wurtzite beryllium oxide, shear strain of +2.25% between the [0001] and [11-20] directions by GGA-PBE => theoretical min. direct gap 7.583 eV; vs lab value: unstrained BeO (P63mc): band gap = 10.6 eV
Ta3WMo2 (space group No. 38), ε = -2.25% along [010], all other strain components zero by r²SCAN => density of electronic states g(E) within roughly 0.2 eV on either side of the Fermi level 0.678 states/eV per atom, strain energy 9.574 meV per atom, tension-positive uniaxial stress -7.970 GPa
cubic lead zirconate by HSE06 => theoretical min. direct gap 3.476 eV
HfZrVN3 (space group No. 44), -2% isotropic strain within the (001) plane by GGA-PBE => theoretical band gap 0.00 eV